Calculated properties

With r²SCAN, we obtain for IrPd3Pt12 (P4/mmm) a mean Bader basin volume (Ir) of 14.8 Å³, a mean Bader basin volume (Pd) of 13.5 Å³ and a mean Bader basin volume (Pt) of 15.6 Å³. With r²SCAN, we obtain for the 121Sb Mössbauer spectrum of Cu2Au4AlSb (R-3m) an isomer shift against InSb (Sb) of -3.40 mm/s, a quadrupole coupling (Sb) of -7.50 mm/s, a field gradient Vzz (Sb) of 17.1 ×10²¹ V/m² and a field gradient's asymmetry (Sb) of 0.00. Calculations on HfZrTiZn (P4mm) with r²SCAN yield a field gradient Vzz (Hf) of -2.58 ×10²¹ V/m², a field gradient's asymmetry (Hf) of 0.00, a quadrupole coupling size (Hf) of 210 MHz, a highest NQR line (Hf) of 45.1 MHz, a field gradient Vzz (Zr) of -1.70 ×10²¹ V/m² and a field gradient's asymmetry (Zr) of 0.00. Calculations on La2Cu3Zn2 (C2/m) with r²SCAN yield a width of hyperbolic range of 0.00 eV and a mean interband ε2 from 800 to 2500 nm of 49. With r²SCAN+rVV10, we obtain for Rb3NaPa3Se8 (R-3m) a quadrupole coupling size (Na) of 0.760 MHz and a highest NQR line (Na) of 0.380 MHz. Calculations on MnSc2HfS6 (R3) with r²SCAN shifted to the HSE06 gap yield a refractive index at long wavelengths of 2.70, an electronic permittivity of 7.26, a refractive index at 589 nm of 2.99, a birefringence at long wavelengths of 0.029, a birefringence at 589 nm of 0.076 and an onset of direct absorption at 1 per μm of 2.58 eV. With r²SCAN+U, we obtain for Li2MnF6 (P-3m1) a gap slope with pressure of 9.5 meV/GPa, a computed gap slope with log volume of -0.52 eV, a computed least direct gap slope with log volume of -0.52 eV, a log moment slope with log volume of 0.07 and a hydrostatic bulk modulus of 54.6 GPa. With r²SCAN, we obtain for Sc3RhAu2 (P4/mmm) a shear modulus of 38.8 GPa, a Young's modulus of 106 GPa, a Poisson ratio of 0.36, a density of 9.49 g/cm³, a hydrostatic bulk modulus of 126 GPa and a universal anisotropy index of 0.49.